1. O6TaTiTl (10-1) surface in P2_1/c: r2SCAN+U ionisation energy 7.1 eV